{"compound": "bare RuAl(110)", "system": "C atom (bonded to 3 H and N) of intact adsorbed HNEtMe, coverage 1.00 per nm²", "method": "RPBE ΔSCF on r2SCAN+rVV10 geometries", "remark": "not checked against measurements", "core-level C 1s binding-energy shift (relative to C bonded to 3 H and N in gaseous HNEtMe, after adding the adsorbate-free surface's work function) [eV]": -0.92}
{"compound": "Si–O bond cleavage in Si(OH)F₂-OSiH₃ (SiO₂ cluster model) by HF₂⁻ and NH₄⁺ in aqueous solution", "system": "3 further explicit waters, etchant at 1 mol/L, its parts already together, associative path", "method": "ωB97M-V/C-PCM//B3LYP-D4", "remark": "this method missed its lab check; in ωB97M-V/SMD it lies below a neighboring minimum, so is no barrier from that side", "TS3 Gibbs energy vs. free reactants (2 H transfers, 25 °C) [kJ/mol]": 16.4, "G_rel of the 4th TS (H transfer, 25 °C, zero at separated reactants) [kJ/mol]": 12.0}
{"compound": "the reaction CCC* → C2* + C* on Si-terminated CoSi2(111)", "method": "r2SCAN+rVV10//rev-vdW-DF2", "remark": "the same calculation in rev-vdW-DF2 missed its lab check; the surface itself rearranges", "Ea from the adsorbed reactant [eV]": 0.82}
{"compound": "amorphous HfO2 with 6.7 OH per nm²", "system": "Al atom (in C4H10Al; bonded to 2 C, and to 2 O of the surface) of the adsorbed product of the step O-H* + AlEt3 → O-AlEt2* + C2H6, coverage 0.84 per nm²", "method": "r2SCAN ΔSCF on r2SCAN+rVV10 geometries", "remark": "not checked against measurements; one small patch, and a learned potential made the glass; the product may have lower forms", "Al 2p3/2 core-electron binding energy shift (ΔCEBE) from Al attached to 3 C in gaseous Al(C2H5)3 [eV]": -1.87, "initial-state part of the Al 2p3/2 shift (relative to Al bonded to 3 C in gaseous AlEt3) [eV]": -0.88, "final-state (screening) part of the Al 2p3/2 shift (relative to Al bonded to 3 C in gaseous AlEt3) [eV]": -0.99}